Simulation summary

Within GGA-PBEsol, Na2ZnGeSeS3 (Cm, monoclinic) is found to have a formation energy per atom of -0.76 eV atom⁻¹.